Simulation summary

Within r2SCAN on HSE06 geometries, Cl on O's site next to Mg on Al's site in α-Al2O3 (R-3c) (charge +1, spin 1/2, about C1 symmetry) (remark: this charge is never the stable one) is found to have a total net spin on aluminum atoms of -0.02 electrons, a total net spin on chlorine atoms of 0.01 electrons, a total net spin on magnesium atoms of 0.00 electrons and a total net spin on oxygen atoms of 1.01 electrons.
Within PBEsol on HSE06 geometries, the Ti–H complex (Ti_Al–H_i) in AlN (charge state -2, S = 1, approximately Cs symmetry) is found to have a total net spin on aluminum atoms of 0.28 electrons, a total net spin on hydrogen atoms of 0.10 electrons, a total net spin on nitrogen atoms of 0.30 electrons and a total net spin on titanium atoms of 1.33 electrons.